Compound	Symmetry	Method	Result
Ba2MnO6Ti	R-3m	r²SCAN+U	electron mass (in the ab plane) 18 m_e; electron mass (along c) 10 m_e
CuSeO4	C2/c	r2SCAN	electron mass (at 5° from [10−1]) 6.4 m_e; electron mass (along b) 7.3 m_e; electron mass (at 7° from [101]) 10 m_e
NpS4ScTl2	P2/m	r²SCAN+rVV10	electron mass (at 11° from [101]) 0.74 m_e; electron mass (along b) 0.94 m_e; electron mass (at 18° from [10−1]) 1.8 m_e
La3O7U	Cmcm	r²SCAN+U	electron mass (along c) 1.8 m_e